With PBEsol, we obtain for Ca2HfSnO6 (space group C2/m) an E_form of -2.87 eV/atom.

With mBEEF, we obtain for ordered In0.25Ga0.25Al0.5Sb0.75As0.25 (space group Cm, #8) a V/N of 28.9 Å³/atom.